Computed values

MgGe₂O₅ (C2/c, monoclinic) by DFT (PBEsol) (remark: doubtful) → hole mass (harmonic mean over directions) 2.938 m_e
ZnCdSi2As4 (I-4) by r2SCAN meta-GGA → hole mass (harmonic mean over directions) 0.203 m_e, energy of mixing from ZnSiAs2 and CdSiAs2 in the I-42d structure 11.84 meV/atom
Sr2MgBi2 (Cmc21) by DFT-LDA → hole mass (harmonic mean over directions) 0.350 m_e
Ba₃SiS₅ (P4̄3m, cubic) by TASK (remark: doubtful) → hole mass (harmonic mean over directions) 1.054 m_e
Cd2SnSe3S (P1) by HSE06 hybrid DFT → hole mass (harmonic mean over directions) 0.393 m_e, energy of mixing from Cd2SnSe4 and Cd2SnS4 in the I-4 structure 1.936 meV/atom
Hf₃TiS₃Se₅ (Pm, monoclinic), freestanding sheet, N = 2 layers by r2SCAN+D3(BJ) → hole mass (harmonic mean over directions) 0.189 m_e
KNaC2 (Pnma) by DFT (PBEsol) → hole mass (harmonic mean over directions) 1.848 m_e, shear modulus (Hill average) 13.85 GPa, Young's modulus (Hill average) 35.72 GPa, Poisson's ratio (Hill average) 0.290, longitudinal speed of sound in a polycrystal 4.962 km/s
SrCa₃Se₄ (Imma, orthorhombic) by r2SCAN meta-GGA → hole mass (harmonic mean over directions) 0.441 m_e